Crystal; Space group; Theory; Remark; Result
cubic B3 Br1 Na4 O12 Si3; P-43n; r²SCAN+rVV10; -; bulk modulus B0 100 GPa
tetragonal Fe1 Mn1 Ni4 Rh2; P4mm; r²SCAN; the magnetic order is undecided; "maximum local moment m_max 3.93 μ_B; saturation magnetic polarisation Js 0.88 T; Fermi-level spin polarization magnitude 61 %; magnetic energy difference ΔE = E_other − EFM (lowest-energy other order) -2 meV per magnetic atom"